CHGNet 0.3.0 (machine-learned potential) gives a sheet of WTe2 (+0.8% uniaxial strain in its plane, at right angles to a shortest lattice vector) (remark: without LO-TO splitting) a maximum zone-center phonon frequency (no LO-TO splitting) of 183 cm^-1.

GFN1-xTB (tight binding) predicts that Mo4SSe7 in Pm (+1.5% biaxial strain in the (001) plane, other dimensions held) (remark: doubtful: it relaxed to a cell whose proportions differ from the given one's by over 8%) has a me* of 0.94 m_e.

rigid-ion Morse (force field) predicts that MgTiO3 in R3m has a softest optical mode frequency at q = 0 (negative if unstable) of 95.02 cm^-1.

PET-OMAD-S (machine-learned potential) predicts that Pt3TeSe3S2 in R3 has an E_f of -0.39 eV per atom.

r2SCAN+rVV10 gives InTe in P63/mmc (+1.5% uniaxial strain along [11-20]) (remark: without LO-TO splitting) a maximum zone-center phonon frequency (no LO-TO splitting) of 205 cm^-1.

PBE predicts that Cu2Sc3GaO8 in R-3m (-1.5% biaxial strain in the (11-20) plane) has a cell volume per atom of 11.6 Å³/atom.

PBE predicts that Ti3VSi4 in Pmmm (-3% biaxial strain in the (010) plane) has a cell parameter a of 3.428 Å, a cell length b of 4.389 Å, a unit cell dimension c of 7.332 Å, a density of 4.619 g cm⁻³, an average nearest-neighbor distance of 2.498 Å and a minimum first-shell distance around V of 2.478 Å.

PBE+D3(BJ) gives Se in P3121 (+2% uniaxial strain along [0001]) an average transverse strain of -1.114 %.

PBEsol predicts that CaMg2Bi2 in P-3m1 (-0.5% biaxial strain in the (0001) plane) has a (0001) out-of-plane strain of 0.332 %.

r2SCAN+rVV10 gives BaTiO3 in Pm-3m (on the lattice of SrTiO3) a calculated minimum direct energy gap of 2.363 eV. In the lab, unstrained BaTiO3 (Pm-3m) shows a band gap of 3.41 eV (thermal gap from high-temperature equilibrium conductivity (above 600 C), conductivity minimum vs PO2).

CHGNet 0.3.0 (machine-learned potential) predicts that VN in P6_3mc (at 8 GPa) (remark: doubtful: it relaxed to a cell whose proportions differ from the given one's by over 8%; without LO-TO splitting) has a maximum zone-center phonon frequency (no LO-TO splitting) of 576 cm^-1.

LDA predicts that Cr6GaAl in Pm-3 (on the lattice of Mo6GaAl) (remark: doubtful) has a DOS near EF (about ±0.2 eV) of 0.895 states/eV per atom.